## tetragonal Mo4CrMn3 [P4/mmm]
DFT-r2SCAN results
remark: doubtful
density: 8.839 g/cm³
mean distance to the nearest neighbour: 2.628 Å
lattice constant a: 3.031 Å
lattice constant c: 12.28 Å
mean distance from the Mo site to its 8 nearest neighbours: 2.637 Å

## tetragonal NaLi2CrO4 [I-42m]
MACE-MPA-0 (machine-learned potential) results
shear modulus (Hill average): 20.66 GPa
Young's modulus (Hill average): 54.50 GPa
elastic constant C11: 106.5 GPa
elastic constant C12: 40.68 GPa
elastic constant C13: 47.23 GPa
elastic constant C33: 42.76 GPa